## Co32CuB31 in Pm, no spin
r²SCAN results
density ρ: 7.71 g/cm³
cohesion energy: 5.65 eV atom⁻¹
electronic DOS g(EF): 0.319 per eV per atom

## Cu15MgLa16Sb32 in I-42m, tetragonal
r2SCAN+rVV10 results
ΔHf: -0.85 eV atom⁻¹